Calculated properties

BP (space group R-3m) was studied in DFT-LDA, where its hole effective mass mh* harmonically averaged over directions equals 0.266 m_0.
KO3Br (space group R3m) (-3% biaxial strain in (0001), no Poisson relaxation) was studied in DFT (PBE) (remark: without LO-TO splitting), where its highest optical phonon frequency at Γ equals 762 cm^-1.